Calculated properties

r²SCAN gives the tetragonal HgMo$_{2}$RbSb$_{5}$ (001) surface in I4/mcm, tetragonal (another cut) (remark: perhaps lowered by a distortion) a γ$_{surf}$ of 0.21 J m⁻².
r2SCAN+rVV10 predicts that Sr2Bi2W3SiO16 in P-4 has a G of 37 GPa and a Young's modulus of 97 GPa.
r²SCAN gives monoclinic KCa$_{2}$LaFe$_{2}$O$_{9}$Te in P2$_{1}$, monoclinic a ΔH$_{f}$ of -2.35 eV atom⁻¹.
GGA-PBEsol gives monoclinic WLaSbO$_{6}$ in P2$_{1}$/c, monoclinic a cell volume per atom of 14.4 A^3/atom.
G₀W₀@r2SCAN (with r2SCAN's spin-orbit coupling added) gives monoclinic CaHg$_{3}$Cd$_{3}$O$_{7}$HCl in Cm, monoclinic a calculated minimum direct band gap (G0W0+SOC) of 2.15 eV and a lowest direct bandgap relative to the fundamental bandgap (one-shot GW with spin-orbit interaction) of 0.00 eV.
r2SCAN+rVV10 gives AgMg2AlTe4 in I-42m a cell volume per atom of 31.8 A^3/atom.
the free ion's multiplets gives monoclinic GaScPr$_{2}$O$_{6}$ in P2$_{1}$/c, monoclinic an effective magnetic moment of the free f ion at 300 K of 3.6 μB.
HSE gives cubic MoNaCsO$_{4}$ in F-43m, cubic a calculated smallest direct band-gap energy E$_{g}$,dir of 5.70 eV.
r2SCAN+D4 gives tetragonal Nb$_{2}$S in P4/nmm, tetragonal an energy of exfoliation of 33.0 meV Å⁻² and an exfoliation energy per unit area without the van der Waals term of 14.0 meV Å⁻².
r²SCAN gives triclinic Sc$_{10}$C$_{3}$O$_{8}$ in P-1, triclinic a K$_{0}$ of 168 GPa.
r²SCAN predicts that the orthorhombic MgCuAsO$_{4}$ (130) surface in Cmcm, orthorhombic has a γ$_{surf}$ of 0.78 J m⁻².
r²SCAN gives tetragonal Ga$_{2}$ZnGeN$_{4}$ in P-42m, tetragonal a cell volume per atom of 11.3 A^3/atom.
RPBE gives the orthorhombic Pd$_{2}$Ni$_{5}$ (110) surface in Ibam, orthorhombic a H adsorption energy (RPBE) of -0.28 eV, an energy of adsorption of OH (GGA-RPBE) of 0.02 eV and a relative adsorption energy E$_{ad}$(H) − E$_{ad}$(OH) at the RPBE level of -0.30 eV.
HSEsol gives Zn8Ga4NbSb3N16 in P1 a calculated bandgap of 2.55 eV.
r²SCAN predicts that tetragonal AuHf in P4/nmm, tetragonal has a G of 67 GPa and a Young's modulus of 175 GPa.
r²SCAN predicts that orthorhombic Re$_{2}$Sc$_{3}$Si$_{3}$ in Cmcm, orthorhombic has a K$_{0}$ of 122 GPa.
r2SCAN+rVV10 gives the tetragonal Al$_{2}$ZnGeSb$_{4}$ (113) surface in P-42m, tetragonal a γ$_{surf}$ of 0.76 J m⁻².
r²SCAN gives trigonal Cr$_{3}$N$_{4}$ in P-3m1, trigonal a ΔH$_{f}$ of -0.54 eV atom⁻¹.
r2SCAN+rVV10 gives the (100) surface of Cd3BeTe4 in Pmn21 a γ$_{surf}$ of 0.36 J m⁻².
r²SCAN gives Hf12Re5Os4Ag5 in Cmmm a G of 91 GPa and a Young's modulus of 234 GPa.
r²SCAN gives monoclinic Ti$_{16}$Lu$_{15}$PbO$_{56}$ in Cm, monoclinic a magnetic moment of 0.00 μB per atom.
r2SCAN+rVV10 predicts that monoclinic HfTi$_{3}$Ge$_{7}$TcF$_{32}$ in Cm, monoclinic has a cell volume per atom of 14.6 A^3/atom.
r²SCAN predicts that tetragonal AlGa$_{26}$NbTi$_{8}$BaO$_{5}$ in I4mm, tetragonal has a K$_{0}$ of 121 GPa.
r²SCAN predicts that the trigonal ScMn$_{4}$N$_{5}$ (01-13) surface in P3m1, trigonal has a γ$_{surf}$ of 1.24 J m⁻².
r²SCAN predicts that A15 HgZr$_{3}$ has a ΔH$_{f}$ of -0.22 eV atom⁻¹.
r2SCAN+rVV10 gives monoclinic BaTl$_{2}$SiS$_{4}$ in P2$_{1}$/c, monoclinic a magnetic moment of 0.00 μB per atom.
r²SCAN gives the orthorhombic AgYF$_{4}$ (102) surface in Pnma, orthorhombic a γ$_{surf}$ of 0.58 J m⁻².
the study of doping limits (r2SCAN, against HSE06's band edges) predicts that trigonal KBiO$_{3}$ (potassium bismuthate) in P-31c, trigonal has an n-type pinning energy below the CBM of -1.40 eV and a p-type Fermi level limit above E$_{v}$ of 2.12 eV.
r2SCAN+rVV10 gives orthorhombic SnCs$_{2}$Te$_{3}$ in Cmce, orthorhombic a cell volume per atom of 42.6 A^3/atom.
HSE predicts that orthorhombic Rb$_{2}$SiO$_{3}$ (rubidium metasilicate) in Cmcm, orthorhombic has a calculated smallest direct band-gap energy E$_{g}$,dir of 5.27 eV.
r²SCAN gives triclinic GaInCd$_{2}$Ge$_{2}$N$_{6}$ in P1, triclinic a mass per unit volume of 6.71 g cm⁻³ and a cohesion energy of 3.84 eV atom⁻¹.
r2SCAN+rVV10 gives Hf4Te9 in R-3m a cell volume per atom of 30.9 A^3/atom.